DFT results

compound; space group; method; result
TaTiW2; Imm2; r²SCAN; "density 15.03 g/cm³; mean distance to the nearest neighbour 2.719 Å; lattice constant a 3.190 Å; lattice constant b 4.531 Å; lattice constant c 9.118 Å; mean distance from the Ti site to its 14 nearest neighbours 2.964 Å"
CoRhO4; P2/m; r²SCAN+D3(BJ); "density 5.874 g/cm³; mean distance to the nearest neighbour 1.888 Å; mean distance from Co to its 6 nearest neighbours 1.873 Å; mean distance from Rh to its 6 nearest neighbours 1.976 Å"
Cr2Ni3Pt3; Fmmm; r²SCAN; "density 13.71 g/cm³; mean distance to the nearest neighbour 2.634 Å; lattice constant a 7.342 Å; lattice constant b 7.554 Å; lattice constant c 7.558 Å; mean distance from Pt to its 12 nearest neighbours 2.646 Å"
HfTa2W3; Cmm2; r²SCAN; "density 17.42 g/cm³; mean distance to the nearest neighbour 2.753 Å; lattice constant a 3.217 Å; lattice constant b 4.645 Å; lattice constant c 13.93 Å; mean distance from the Hf site to its 14 nearest neighbours 3.080 Å"